{"compound": "the gas-phase dissociative electron attachment e⁻ + InMe3(SMe2) → InMe2(SMe2) + CH3⁻", "method": "PBE0-D3(BJ)//ωB97X-D3(BJ)", "remark": "not checked against measurements", "thermochemical threshold E_th(0 K) [eV]": 2.78}
{"compound": "H2O2 adsorption complex on OH-covered amorphous HfO2, with 6.7 OH groups/nm²", "system": "molecularly adsorbed at 0.84 per nm²", "method": "RPBE-D3//r2SCAN+rVV10", "remark": "not checked against measurements; one small patch, and a learned potential made the glass", "adsorption energy E_ads (negative = exothermic) [eV]": -0.97}
{"compound": "interstitial H atom beneath the Rh(100) surface", "system": "most stable subsurface site at depths of 2.15 to 4.3 Å, 1.7 H per nm²", "method": "rev-vdW-DF2", "perpendicular height of hydrogen measured from the outermost atoms of the clean surface [Å]": -3.75, "minimum H–Rh interatomic distance [Å]": 1.93, "q_Bader(H) [e]": -0.06}
{"compound": "gaseous Zr(OMe)", "system": "name: methoxozirconium", "method": "ωB97M-V//ωB97X-D3(BJ)", "electronic energy of the quartet relative to the doublet [eV]": 0.39}
{"compound": "ZnTe", "space_group": "F-43m", "system": "Re on Zn's site", "method": "r2SCAN+rVV10 with HSE06 band edges", "ZPL of the conduction-band-to-defect transition (initial charge state +1) [eV]": 1.16, "relaxation energy E_rel (electron capture, initial charge +1) [eV]": 0.24, "mean phonon energy ħω for electron capture at q = +1 [meV]": 16, "S (Huang–Rhys, lower bound) for e⁻ capture at q = +1": 15.0, "configuration-coordinate crossing-point barrier for electron capture by the +1 charge state [eV]": 0.90, "emission FWHM at room temperature for electron capture in charge state +1 [eV]": 0.26}
{"compound": "H-occupied O vacancy in amorphous Ga-Zn oxide with Ga:Zn = 5:1", "system": "mean value over the sites", "method": "DD-PBE0 + transition-state theory with r2SCAN prefactors", "remark": "a learned potential made the glass; not checked against measurements", "log10(rate/s⁻¹) at T = 100 °C, hydroxyl formation from H bound to metal, lowest-barrier hop, defect charge +1": -3.6, "log10(rate/s⁻¹) at T = 250 °C, hydroxyl formation from H bound to metal, lowest-barrier hop, defect charge +1": 1.1, "log10(rate/s⁻¹) at T = 400 °C, hydroxyl formation from H bound to metal, lowest-barrier hop, defect charge +1": 3.8}
{"compound": "gas-phase dissociation AlCl2(StBu) → AlCl2 + StBu", "method": "B2GP-PLYP-D3(BJ)//ωB97X-D3(BJ)", "remark": "not checked against measurements", "D_0 [eV]": 3.82}
{"compound": "Al(CH3CH(CH2)CH3)2Br adsorbed on the Al-terminated Al3Ti(110) surface", "method": "rev-vdW-DF2", "remark": "some starts fell apart, so it may be short-lived", "r_max(C–C), adsorbate-internal bonds [Å]": 1.55}
{"compound": "one extra H2O molecule (intact or dissociated into two OH groups) in low-density a-InGaZnO4 (4.75 g/cm³)", "system": "at a site beside a void where it rests at charge 0 as two hydroxyls, with O bonded to Zn at 2.08 Å, Zn at 2.13 Å, Zn at 2.16 Å, and O bonded to Zn at 1.99 Å, In at 2.12 Å, Fermi level at the conduction band minimum, against water vapour", "method": "DD-PBE0", "remark": "a learned potential made the glass; not checked against measurements, and a related check on crystals missed; without dispersion; one site in one model", "E_f (q = 0) [eV]": -2.43}
{"compound": "otherwise clean (10-10)-oriented Al0.25Ga0.75N surface", "system": "reaction NH3(g) + CH3* → NH2* + CH4(g) (exchange with a surface group; the molecule's H atom bonds to the surface group's C atom, and the rest of the molecule stays on the surface) at a surface Ga atom, neighbouring N atom carrying H, lateral cell area 1.29 nm²", "method": "r2SCAN+rVV10", "remark": "one random arrangement of the alloy; the saddle covers only a later part of the step", "ZPE(TS) − ZPE(adsorbed state) [eV]": -0.15, "zero-point vibrational contribution to the energy of the activated complex, relative to the separated reactants [eV]": -0.02}
{"compound": "zincite (ZnO)", "system": "vacancy–gallium complex (V(Zn)–Ga(Zn)), charge state -1", "method": "r2SCAN meta-GGA", "remark": "such values missed their lab check", "initial-state ΔBE(O 1s) vs. defect-free crystal (single atom at r = 1.3 Å from defect center) [eV]": -0.80, "initial-state ΔBE(O 1s) vs. defect-free crystal (single atom at r = 2.1 Å from defect center) [eV]": 0.21, "initial-state O 1s core-level binding-energy shift relative to the perfect crystal, averaged over 2 atoms 2.7 Å from the defect center [eV]": -1.52, "initial-state O 1s core-level binding-energy shift relative to the perfect crystal, averaged over 2 atoms 3.1 Å from the defect center [eV]": 0.24, "initial-state ΔBE(O 1s) vs. defect-free crystal (single atom at r = 3.7 Å from defect center) [eV]": -1.51}
{"compound": "CuAu-type InGaAs2", "system": "arsenic-on-gallium antisite, In and Ga in alternate (001) planes (the real alloy is mostly random), charge +2, atom: Ga with 4 As at 2.46 to 2.56 Å, 4.2 Å from the defect", "method": "r2SCAN meta-GGA", "ground-state partial charge on gallium from Bader analysis [e]": 0.68, "Δq_Bader(Ga) relative to the pristine bulk [e]": 0.00}
{"compound": "V_O near the interface of orthorhombic Hf0.5Zr0.5O2 with its (100) face on amorphous SiO2", "system": "5.9 Å into the orthorhombic Hf0.5Zr0.5O2 from interface 1, total charge +1, reaction: H in the O vacancy → the vacancy + H on a nearby anion", "method": "HISS", "remark": "one path at one site in one model; not checked against measurements", "forward barrier height [eV]": 3.01, "back-reaction barrier, E_b,rev [eV]": 0.12, "E_FS − E_IS [eV]": 2.89}
{"compound": "dissociation step *CNH → *NH + *C on the Si-terminated (111) facet of NiSi2", "method": "RPBE//rev-vdW-DF2", "remark": "the surface itself rearranges", "E_TS − E_IS, with the adsorbed reactant as initial state [eV]": 1.72}
{"compound": "monoclinic ZrO2", "system": "nickel substituting for zirconium, lowest-energy structure taken separately for each charge", "method": "r2SCAN meta-GGA", "remark": "not checked against measurements", "(-1/-2) level relative to the valence band maximum [eV]": 1.18, "linear pressure coefficient of ε(-1/-2) − E_VBM [meV/GPa]": 22, "pressure coefficient of E_C − ε(-1/-2) [meV/GPa]": -22}
{"compound": "the reaction SiCl3* → SiCl2* + Cl* on Co(0001)", "method": "harmonic transition-state theory on optB88-vdW//rev-vdW-DF2", "remark": "the same calculation in rev-vdW-DF2 missed its lab check on barriers", "log10 k_fwd (s⁻¹) at 200 °C": 11.5, "log10 k_fwd (s⁻¹) at 300 °C": 11.7, "log10 k_fwd (s⁻¹) at 400 °C": 11.8, "log10 of the reverse reaction rate per site in s⁻¹ at unit coverages and 300 °C": 6.8}